Computed values

Compound	Space group	Case	Functional	Result
SnSi4C5	P3m1	-	GGA-PBEsol	lowest zone-center optical phonon frequency (negative if imaginary) 100.6 cm-1; one-third of the trace of the high-frequency dielectric tensor 7.658
Sr2AlBiO6	Fm-3m	on the lattice of Sr2AlTaO6	GGA-PBE	lowest zone-center optical phonon frequency (negative if imaginary) -171.2 cm-1; extraordinary minus ordinary refractive index 0.000